{"compound": "BNTi₂", "space_group": "Cmcm", "method": "N12", "DOS within ~0.2 eV of E_F [states/eV per atom]": 0.374}
{"compound": "ordered In₀.₂₅Al₀.₇₅P₀.₅As₀.₅", "space_group": "P3m1", "method": "r²SCAN", "length of lattice vector a [Å]": 4.010, "cell length c [Å]": 13.19}
{"compound": "(110)-oriented Hf₂MoPd surface", "space_group": "P4/mmm", "system": "7.0 Å film", "method": "HSE", "remark": "doubtful: it includes the strain energy of another functional's geometry", "surface energy σ [J/m2]": 2.21}
{"compound": "(010)-oriented BaSb₂Zn₂ surface", "space_group": "Pnma", "system": "6.7 Å film", "method": "LDA", "remark": "doubtful: it includes the strain energy of another functional's geometry", "surface energy σ [J/m2]": 0.75}
{"compound": "Pd₄Si₃Sr₂Zn", "space_group": "P4̄m2", "method": "HSE", "bulk modulus K [GPa]": 98}
{"compound": "Br₂S₂Zr", "space_group": "C2/m", "system": "isolated sheet, 1 layer", "method": "rVV10", "cleavage energy E_cl [J/m2]": 0.27}
{"compound": "Co₂Cu₅Pt", "space_group": "Cmmm", "system": "Cᵢ[0], 32-atom cell", "method": "r²SCAN", "maximum host-atom displacement [Å]": 0.112}
{"compound": "(101)-oriented Hf₃Mn₂Pd surface", "space_group": "P4/mmm", "system": "9.0 Å film", "method": "GGA-PBEsol", "electron work function [eV]": 3.75}
{"compound": "CuAg3Zn2Zr2Se8", "space_group": "C2", "method": "HSE", "remark": "doubtful: it includes the strain energy of another functional's geometry", "ΔH_mix relative to Cu₂ZnZrSe₄ (Fmm2) and Ag₂ZnZrSe₄ (Fmm2) [meV atom⁻¹]": 10.96}
{"compound": "At₃Sb", "space_group": "R3̄", "method": "optB88-vdW", "remark": "without LO-TO splitting", "highest Γ-point phonon frequency [cm-1]": 139}
{"compound": "Pt2AuGa2", "space_group": "P4/mbm", "system": "(100) surface, 11.1 Å film", "method": "r2SCAN+D3(BJ)-ATM", "DOS within ~0.2 eV of E_F [states/eV per atom]": 0.285}
{"compound": "A15 niobium-germanium", "system": "substitutional vanadium impurity at the germanium site, 1 in 8", "method": "MS-PBEl", "remark": "doubtful: it includes the strain energy of another functional's geometry", "ΔE_sub [eV]": 0.85}